First-principles data

V7Ru (Im-3m), Mn substituting for V (next to 8 V), 1 in 28 by r2SCAN → substitutional energy -0.22 eV
Ni<sub>4</sub>PdV (F-43m), zinc-on-palladium substitution, substitution level 1/4 by PBEsol → substitutional energy 0.09 eV
Zr3Ir (C2), Co substituting for Ir, 1 in 8 by PBEsol → substitutional energy 1.38 eV
MoSiTa (P-62m), antimony-on-silicon substitution (6-fold site), substitution level 1/9 by PBEsol → substitutional energy 3.21 eV
S<sub>8</sub>Ta<sub>2</sub>VW (P-6m2), bismuth-on-tantalum substitution, substitution level 1/6 by PBEsol (remark: doubtful: it includes the strain energy of another functional's geometry) → substitutional energy 5.60 eV
Cu2HgSnS4 (I-42m), Ge substituting for Sn, 1 in 4 by AM05 (remark: doubtful: it includes the strain energy of another functional's geometry) → substitutional energy 0.11 eV
InNbO4 (P2/c), Bi substituting for Nb, 1 in 4 by optB88-vdW (remark: doubtful: it includes the strain energy of another functional's geometry) → substitutional energy 7.32 eV
Co<sub>3</sub>NiTi<sub>2</sub> (R-3m), hafnium-on-titanium substitution, substitution level 1/8 by rev-vdW-DF2 (remark: doubtful: it includes the strain energy of another functional's geometry) → substitutional energy 0.16 eV